Computed values

MACE-MPA-0 (machine-learned potential) gives hcp Ru (ε_[0001] = +1.5%, uniaxial) an energy relative to the unstrained cell of 5.329 meV/atom and a uniaxial stress, positive in tension of 8.158 GPa.
PET-OMAD-S (machine-learned potential) gives VTiSiC3 in P3m1 (+3.6% shear strain between [11-20] and [1-100]) an energy relative to the unstrained cell of 4.394 meV/atom and a shear stress of 3.442 GPa.
SevenNet-l3i5 (machine-learned potential) predicts that Pb$_{4}$SnS$_{3}$Se$_{2}$ in Imm2 ((100) biaxial strain, ε = -2%) has an energy relative to the unstrained cell of 5.912 meV/atom and a mean in-plane stress, positive in tension of -1.748 GPa.
MACE-MPA-0 (machine-learned potential) predicts that Sr$_{2}$TaNO$_{3}$ in Cmcm (-3.6% biaxial (010) strain at constant perpendicular cell length) has an energy relative to the unstrained cell of 39.09 meV/atom and a mean in-plane stress, positive in tension of -12.63 GPa.
r²SCAN+D4 predicts that Mg$_{2}$C$_{3}$ in C2/m (ε_[001] = +2.4%, uniaxial) has an energy relative to the unstrained cell of 1.564 meV/atom and a uniaxial stress, positive in tension of 1.970 GPa.
CHGNet 0.3.0 (machine-learned potential) gives NbRh in P4/mmm (sheared by +1.2% between the [100] and [001] axes) an energy relative to the unstrained cell of 0.296 meV/atom and a shear stress of 0.515 GPa.
AM05 gives stannite Cu2CdGeSe4 in I-42m (+1.6% uniaxial strain along [100], other dimensions held) an energy relative to the unstrained cell of 1.487 meV/atom and a uniaxial stress, positive in tension of 1.248 GPa.
DFT (LDA) gives Zn$_{4}$Se$_{3}$Te in Pmm2 (sheared by +5.4% between the [100] and [001] axes) an energy relative to the unstrained cell of 3.255 meV/atom and a shear stress of 0.876 GPa.